Computed values

[rev-vdW-DF2] cyclo[CCHCHCHCH] adsorbed on the (211) face of Ir carrying an O precoverage of 5.5 per nm², slab area 1.09 × 10⁻¹⁴ cm² per cell: shortest adsorbate-to-substrate C–Ir bond distance = 2.06 Å, longest carbon-carbon bond length in the adsorbate = 1.50 Å, d_C–H of the adsorbed species = 1.09 Å